Simulation summary

With DFT-r2SCAN, we obtain for CsRbK<sub>2</sub>ZnAs<sub>2</sub> (R3m, no. 160) a lowest optical phonon at the zone centre (negative if imaginary) of 28.56 cm⁻¹. With DFT-PBEsol, we obtain for CaIn2GaAl (I-4m2) a lowest optical phonon at the zone centre (negative if imaginary) of -50.05 cm⁻¹. With DFT-PBEsol, we obtain for Nb<sub>3</sub>Pd<sub>2</sub> (I4/mmm, no. 139) a lowest optical phonon at the zone centre (negative if imaginary) of 81.59 cm⁻¹. Calculations on Cu<sub>2</sub>In (C2/c, no. 15) (+2.4% biaxial strain in the (010) plane) with DFT-PBEsol yield a lowest optical phonon at the zone centre (negative if imaginary) of 36.92 cm⁻¹. With AM05, we obtain for wurtzite SiGe (P63mc) (at 1 GPa) a lowest optical phonon at the zone centre (negative if imaginary) of 72.47 cm⁻¹. With PET-MAD-S 1.6 (machine-learned potential), we obtain for ordered In<sub>0.25</sub>Ga<sub>0.25</sub>Al<sub>0.5</sub>Sb (P3m1, no. 156) a lowest optical phonon at the zone centre (negative if imaginary) of 34.83 cm⁻¹, a mean lattice thermal conductivity at 300 K of 14.99 W/(m K), a lattice thermal conductivity across the c axis at 300 K of 17.73 W/(m K), a lattice thermal conductivity along the c axis at 300 K of 9.518 W/(m K) and a mean lattice thermal conductivity at 300 K with a single isotope of each element of 15.21 W/(m K). With DFT-PBEsol, we obtain for Ti<sub>4</sub>CuAl<sub>5</sub> (P-6m2, no. 187) a lowest optical phonon at the zone centre (negative if imaginary) of 61.88 cm⁻¹, a resistivity from phonons at 300 K (in the basal plane) of 33.41 μΩ cm, a resistivity from phonons at 300 K (along c) of 244.3 μΩ cm, an electron-phonon coupling constant λ of 0.999 and an electrons' mean free path at 300 K of 2.976 nm. With DFT-PBEsol, we obtain for scandium orthoniobate (I4<sub>1</sub>/a, no. 88) a lowest optical phonon at the zone centre (negative if imaginary) of 102.7 cm⁻¹, a mean electronic relative permittivity of 5.737, a long-wavelength refractive index (mean over directions) of 2.395 and a birefringence (extraordinary less ordinary index) of -0.132. With DFT-PBEsol, we obtain for HfPdTe<sub>4</sub> (P-3m1, no. 164) a lowest optical phonon at the zone centre (negative if imaginary) of 27.08 cm⁻¹, a resistivity from phonons at 300 K (in the basal plane) of 32.52 μΩ cm, a resistivity from phonons at 300 K (along c) of 58.23 μΩ cm, an electron-phonon coupling constant λ of 0.272 and an electrons' mean free path at 300 K of 11.71 nm. With DFT-PBEsol, we obtain for Sr<sub>2</sub>Sc<sub>2</sub>O<sub>5</sub> (C2/m, no. 12) (at 2.5 GPa) a lowest optical phonon at the zone centre (negative if imaginary) of 118.0 cm⁻¹, a mean electronic relative permittivity of 4.306 and a long-wavelength refractive index (mean over directions) of 2.075. With DFT-r2SCAN, we obtain for L12 VPt<sub>3</sub> (+3% uniaxial strain along [001], other dimensions held) a lowest optical phonon at the zone centre (negative if imaginary) of 97.17 cm⁻¹. With PET-OMAD-S (machine-learned potential), we obtain for hexagonal triberyllium dinitride (+1.2% biaxial strain in the (0001) plane) a lowest optical phonon at the zone centre (negative if imaginary) of 213.5 cm⁻¹. With MACE-MPA-0 (machine-learned potential), we obtain for BaFe<sub>2</sub>C<sub>2</sub> (I4/mmm, no. 139) (-3% biaxial strain in the (001) plane) a lowest optical phonon at the zone centre (negative if imaginary) of 53.74 cm⁻¹. Calculations on SrOs<sub>2</sub>O<sub>6</sub> (P-31m, no. 162) with DFT-r2SCAN (remark: doubtful: differences from other cells or methods may come from unequal k-meshes, smearings or other settings) yield a lowest optical phonon at the zone centre (negative if imaginary) of 100.9 cm⁻¹. With DFT-PBEsol, we obtain for BaPb3Te4 (Cmmm) a lowest optical phonon at the zone centre (negative if imaginary) of 14.77 cm⁻¹. Calculations on LiAgSc<sub>2</sub>Se<sub>3</sub>Te (P1, no. 1) with DFT-PBEsol yield a lowest optical phonon at the zone centre (negative if imaginary) of 31.37 cm⁻¹, a mean electronic relative permittivity of 6.750 and a long-wavelength refractive index (mean over directions) of 2.598. With DFT-PBEsol, we obtain for Pb<sub>3</sub>SnO<sub>6</sub> (R-3, no. 148) a lowest optical phonon at the zone centre (negative if imaginary) of 69.33 cm⁻¹. Calculations on ZrMo<sub>3</sub>CN<sub>3</sub> (P3m1, no. 156) with SevenNet-l3i5 (machine-learned potential) yield a lowest optical phonon at the zone centre (negative if imaginary) of 69.37 cm⁻¹. Calculations on alpha-vanadia (+1.5% uniaxial strain along [010]) with MACE-MPA-0 (machine-learned potential) (remark: doubtful: it relaxed to a cell whose proportions differ from the given one's by over 8%) yield a lowest optical phonon at the zone centre (negative if imaginary) of 61.27 cm⁻¹. With DFT-PBEsol, we obtain for ordered AlP<sub>0.8</sub>Sb<sub>0.2</sub> (I-4, no. 82) (-3% biaxial strain in the (001) plane) a lowest optical phonon at the zone centre (negative if imaginary) of 108.9 cm⁻¹, a mean lattice thermal conductivity at 300 K of 22.82 W/(m K), a lattice thermal conductivity across the c axis at 300 K of 22.71 W/(m K), a lattice thermal conductivity along the c axis at 300 K of 23.02 W/(m K) and a mean lattice thermal conductivity at 300 K with a single isotope of each element of 23.03 W/(m K). Calculations on V2Pt (Fmmm) with r2SCAN+SOC yield a lowest optical phonon at the zone centre (negative if imaginary) of 120.7 cm⁻¹. With DFT-PBEsol, we obtain for SrCaNI (P-6m2, no. 187) a lowest optical phonon at the zone centre (negative if imaginary) of 49.21 cm⁻¹, a mean electronic relative permittivity of 5.821, a mean lattice thermal conductivity at 300 K of 2.781 W/(m K), a lattice thermal conductivity across the c axis at 300 K of 3.200 W/(m K), a lattice thermal conductivity along the c axis at 300 K of 1.945 W/(m K) and a mean lattice thermal conductivity at 300 K with a single isotope of each element of 2.785 W/(m K). Calculations on CaYPt<sub>4</sub>Ga<sub>2</sub> (P-6m2, no. 187) with DFT-PBEsol yield a lowest optical phonon at the zone centre (negative if imaginary) of 58.34 cm⁻¹, a resistivity from phonons at 300 K (in the basal plane) of 19.48 μΩ cm, a resistivity from phonons at 300 K (along c) of 32.47 μΩ cm, an electron-phonon coupling constant λ of 0.404 and an electrons' mean free path at 300 K of 6.672 nm. With r2SCAN+rVV10, we obtain for CdPb<sub>2</sub>As<sub>2</sub> (R-3m, no. 166) a lowest optical phonon at the zone centre (negative if imaginary) of 43.01 cm⁻¹.